Simulation summary

- the aqueous cleavage of the Si-Ge bond of SiH-Ge at a corner of a ten-atom cage cut from silicon and capped with H, as on a (111) face, with Si elsewhere (a cluster model of SiGe) by water, 3 further explicit waters, in pure water, associative path: ωB97M-V/SMD//B3LYP-D4 (remark: this method missed its lab check; rough, as its top isn't a saddle; ωB97M-V's barriers for Ge and SiGe are far above those from measured etch rates) largest free energy barrier at 25 °C measured from the reactants or any preceding minimum 115.8 kJ mol⁻¹, log10 k (Eyring, per bond, k in s⁻¹, 25 °C, pure water) -7.5
- clean β-Ga$_2$O$_3$(010), ordered monolayer of the alcohol C12H26O (R-OH → RO* + H*, R = dodecyl, H* on a surface anion), coverage 4.37 molecules nm⁻², 3 per surface cell: rev-vdW-DF2 (remark: this kind of calculation missed its lab check; such changes were mostly too negative) Φ$_{coated}$ − Φ$_{uncoated}$ (step in E$_{vac}$ at zero band bending) -1.81 eV
- Al3Sc (Pm-3m), interstitial F next to a vacancy of Sc: RPBE (remark: not checked against measurements) formation energy above that of the most favorable F site, at the Al-rich extreme where the formation energy of a native defect falls to zero 0.00 eV, formation energy above that of the most favorable F site, at the Sc-rich extreme where the formation energy of a native defect falls to zero 1.82 eV, defect formation energy relative to the lowest-energy F site, with chemical potentials halfway between their extremes 0.33 eV
- pristine β-Si$_3$N$_4$(0001), gain peak (mostly the antisymmetric deformation of CH3 bonded to N; the lower in wavenumber of 2 such) in the infrared difference spectrum (after less before, reacting groups only, field normal to the surface, 20 cm-1 line width) of the step SiMe3(NMe2) → SiMe3* + NMe2*, A$_{cell}$ = 1.5 nm²: r2SCAN+rVV10 (remark: not checked against measurements; the product may have lower forms) ΔI$_{IR}$ gained per cell (equal-height single line) 5.0 km/mol
- product complex for the gas-phase protonolysis reaction Si(OCH$_3$)$_3$(OH) + H$_2$O → Si(OCH$_3$)$_2$(OH)$_2$ + CH$_3$OH, calculated as a singlet: ωB97M-V//ωB97X-D3(BJ) (remark: not checked against measurements) ΔH_298 with respect to the isolated reactants -30.7 kJ mol⁻¹
- decomposition of SiCl$_2$* to SiCl* + Cl* over Co/Si-terminated CoSi(100) in the presence of preadsorbed atomic oxygen (10.2 atoms/nm²), lateral cell area: 1.17 nm²: rev-vdW-DF2 (remark: not checked against measurements; the surface itself rearranges; the layer rearranges into a lower form than its reference; an adsorbed state may be short-lived; may include a further rebuilding of the surface) reaction energy with each species adsorbed separately -0.09 eV
- ferroelectric lithium metatantalate, Pd interstitial (Pd$_{\mathrm{i}}$): DD-RSH-CAM (remark: the guest may have taken a host atom's site) d$_{min}$(Pd–O), q = +4 1.94 angstrom, d$_{min}$(Pd–O), q = +2 2.17 angstrom, d$_{min}$(Pd–O), q = +1 2.17 angstrom, d$_{min}$(Pd–O), q = 0 2.07 angstrom
- α-cristobalite SiO$_2$(101) with a single-silanol density of 4.9 nm⁻², band of the C-H stretch of CH bonded to two C and Hf (10 modes per cell) at the reacting site before the step O-Hf(C5H5)2Cl* + H2O → O-Hf(C5H5)2(OH)* + HCl (earlier: HfCp2Cl2 binds at O-H and loses Cl as HCl), A$_{cell}$ = 1.6 nm²: r2SCAN+rVV10 (remark: such values missed their lab check in r2SCAN+rVV10) intensity-weighted harmonic frequency ΣI_iω_i/ΣI_i 3232 cm-1, fundamental frequency in the Morse oscillator model 3108 cm-1, harmonic frequency ω of the deuterated analog (D for H) 2394 cm-1
- Lu-doped monoclinic HfO$_2$ (P21/c) with Lu on 6.25% of cation sites and charge-compensating vacancies on 1.56% of O sites, epitaxial constraint: polar phase (111), biaxial strain 0%, orientation of lowest energy for this phase, 1 SQS, Hf$_{30}$Lu$_2$O$_{63}$: r2SCAN+rVV10 (remark: the monoclinic phase is strongly distorted) mean Born effective charge on Lu atoms 3.85 e, mean Born effective charge on Hf atoms 5.16 e, mean Born effective charge on O atoms -2.58 e
- the aqueous cleavage of the Si-O bond of Si(NH2)(OH)2-OSiH3 (a cluster model of silicon oxynitride) by OH⁻ with N(CH3)4⁺, 3 further explicit waters, etchant at 1 mol/L, its parts already together, associative path: PBE0-D3(BJ)/SMD//B3LYP-D4 (remark: this method missed its lab check; the change with temperature is unreliable) log10 of the Eyring rate constant per bond (s⁻¹) at 80 °C and 1 M preassociated etchant 4.0
- elementary step HfH(NH)Cl* → Hf(NH)Cl* + H* at the Hf/N-terminated (100) surface of HfN: rev-vdW-DF2 d(Hf–H) at the transition state for the bond being cleaved 3.36 angstrom, ν$_{imag}$ of the transition state (magnitude, slab frozen) 366 cm-1, q$_{ads}$(TS), net Bader charge -1.05 e, ZPE correction to the forward barrier -0.07 eV
- amorphous indium gallium zinc oxide with an atomic ratio of In:Ga:Zn = 3:1:1, In atom (bonded to 6 O; 3.73 Å from the defect) at an O vacancy holding two H (charge 0; as two H on metals; the missing O was bonded to 1 In and 2 Ga; nearest metals Ga at 2.0 Å, Ga at 2.2 Å, In at 2.7 Å, In at 3.4 Å and In at 3.6 Å): r²SCAN (remark: not checked against measurements; a learned potential made the glass; with the core hole its sign may differ) In 1s binding energy shift in the initial-state approximation, relative to the In mean in the pristine film -0.22 eV, initial-state In 1s core-level binding energy shift relative to the same atom in the defect-free structure -0.14 eV